With PBEsol, we obtain for the point defect Sb<sub>Si</sub> (site 1 of 4) in monoclinic SnSi<sub>4</sub>Ge<sub>5</sub> in Cm (substitution level 1/12) a unit-cell edge length b of 4.061 Å, an average bond length at the dopant site (4 nearest neighbors) of 2.652 Å and a change in average atomic volume of 2.593 %.

With PBEsol, we obtain for the point defect Cd<sub>Cu</sub> in orthorhombic LiCuBr<sub>2</sub> in Pmn2<sub>1</sub> (doped with 25% cadmium) (remark: doubtful) a unit-cell edge length b of 6.982 Å and a change in average atomic volume of 4.718 %.

With PBEsol, we obtain for the point defect P<sub>C</sub> (site 2 of 5) in orthorhombic CsBC<sub>7</sub> in Amm2 (doped with 14.3% phosphorus) a unit-cell edge length b of 5.331 Å, a unit-cell parameter c of 9.261 Å, an average bond length at the dopant site (3 nearest neighbors) of 1.700 Å and a change in average atomic volume of 12.71 %.

With PBEsol, we obtain for orthorhombic AuCuO in Cmme (remark: doubtful) a unit-cell edge length b of 7.013 Å.